Simulation summary

When Ag<sub>2</sub>Ge<sub>2</sub>RuS<sub>5</sub> (P1) is calculated with r²SCAN+rVV10, the formation energy from the elements is -0.32 eV/atom.
When GaSi<sub>3</sub> (P-3) is calculated with DFT (r2SCAN), the formation energy from the elements is 0.03 eV/atom.
When CuSrLiO<sub>2</sub> (Cm) is calculated with DFT (r2SCAN), the formation energy from the elements is -1.95 eV/atom.
When Al<sub>5</sub>Mo<sub>3</sub>Ti<sub>2</sub> (Pmmm) is calculated with DFT (r2SCAN), the formation energy from the elements is -0.32 eV/atom.
We ran r²SCAN+rVV10 on RuBiO<sub>5</sub> (Cc) and found that its formation energy from the elements is -0.92 eV/atom.
When In<sub>4</sub>C (P-3) is calculated with DFT (r2SCAN), the formation energy from the elements is 0.02 eV/atom.
We ran r²SCAN+rVV10 on Cu<sub>5</sub>SeS<sub>4</sub> (C2/m) and found that its formation energy from the elements is -0.26 eV/atom.
When ErH₂Cl (P3̄m1, No. 164) (no spin) is calculated with r²SCAN+rVV10, the formation energy from the elements is -1.46 eV/atom.